Computed values

When SrBiAsS6 (P312) is calculated with r²SCAN, the ΔEf is -0.38 eV atom⁻¹.
When Ti3Ni4Bi4 (I-42m) is calculated with SevenNet-0+D3(BJ) (machine-learned potential), the average volume per atom is 19.3 A^3/atom.
We ran r²SCAN on a neutral Ni vacancy (next to 10 Co, 1 Ni and 1 Pd) in Co11Pd3Ni2 (Pm) (32-atom cell) and found that its mean outward NN displacement Δr around the defect is -0.030 Å and its largest displacement of a host atom is 0.131 Å.
When Ca3SiO (Pnma) is calculated with BLYP (remark: doubtful: it includes the strain energy of another functional's geometry), the ΔEf is -1.68 eV atom⁻¹.
When Cd2OS (010) (Cm) (7.7-Å-thick slab) is calculated with HSE06, the surface energy per unit area is 0.45 J/m2.
When Ti substituting for Ni in B2 NiAl (1 of 16 replaced) is calculated with optB88-vdW (remark: doubtful: it includes the strain energy of another functional's geometry), the ΔE_sub is 1.76 eV.
We ran r²SCAN on Rb2Sb2Al2O7 (10-10) (P-3m1) (14.8-Å-thick slab) and found that its electron affinity is 3.95 eV.
We ran HISS on the (110) surface of Sr2Mn2SnO8 (C2/m) (5.2 Å film) (remark: doubtful: the result may have an error that comes from the set-up or the analysis) and found that its highest spin magnetic moment among all atomic sites is 2.597 μ_B.
When a neutral Hf vacancy defect in Hf4GeSi (I422) (24-atom supercell, referenced to the pure elements) is calculated with GGA-PBEsol, the E_form is 4.41 eV.
When RuB (11-20) (P-6m2) (5.7-Å-thick slab) is calculated with r2SCAN+SOC (remark: doubtful: it includes the strain energy of another functional's geometry), the surface energy per unit area is 3.16 J/m2.
When Nb4GaSb2 (101) (I4/mcm) (6.7-Å-thick slab) is calculated with HSE06 (remark: doubtful: it includes the strain energy of another functional's geometry), the surface energy per unit area is 1.89 J/m2.
We ran MS1 on Hf substituting for Y (next to 2 Al and 6 Zn) in Y4Zn3Al (Pmmm) (1 of 16 replaced) and found that its density of electronic states g(E) within roughly 0.4 eV on either side of the Fermi level is 0.696 states/eV per atom.